formula & space group & system & method & remark & result \\
\hline
4H-SiC & #186 & Ge–B defect pair (Ge$_{Si}$–B$_{Si}$), 4H polytype, charge 0, spin 1/2, on the hexagonal site of Si and the hexagonal site of Si, about C1 symmetry, nucleus: C with 4 Si at 1.88 to 1.89 Å, 2.96 Å from the atom with the most spin & r2SCAN on HSE06 geometries & - & integrated spin magnetization in the atom's Voronoi volume 0.044 electrons \\
o-HfO$_2$ & #29 & H–Sc defect pair (H$_{i}$–Sc$_{Hf}$), charge -1, spin 1/2, about C1 symmetry, nucleus: Hf with 7 O at 2.05 to 2.30 Å and 1 H at 2.32 Å, 2.32 Å from the atom with the most spin & hybrid DFT (HSE06) & this charge is never the stable one; the electron may be partly the host's own & integrated spin magnetization in the atom's Voronoi volume 0.097 electrons; N$_s$↑ − N$_s$↓ in the atom's PAW sphere 0.001 electrons; PAW-sphere p spin population of the atom 0.001 electrons; d-projected spin magnetization within the atom's PAW sphere 0.095 electrons \\